According to DFT (r2SCAN), Eu4CmO(BO3)3 (Cm) has a B–O nearest-neighbor distance of 1.38 Å, a shortest Cm–O bond length of 2.31 Å and a Eu–O nearest-neighbor distance of 2.44 Å. At the DFT (r2SCAN) level, HfZrFeSi2 (C2/m) shows a Fe–Si nearest-neighbor distance of 2.27 Å, a Zr–Si nearest-neighbor distance of 2.70 Å and a Hf–Si nearest-neighbor distance of 2.74 Å. According to DFT (r2SCAN), Pt5Zn2Ge (Pbam) has a density of states at the Fermi level with spin-orbit coupling of 0.17 per eV per atom. According to DFT (r2SCAN), K2PtO3 (P6_3/mcm) has an electron density-of-states effective mass of 16 m_e, a NC (300 K) of 1.6e+21 per cm³, an energy separation to the next conduction band of 0.00 eV, a valence-band hole effective mass of 2.8 m_e, a DOS effective mass m*_DOS (holes) of 7.6 m_e and a valence band effective density of states Nv at 300 K of 5.2e+20 per cm³.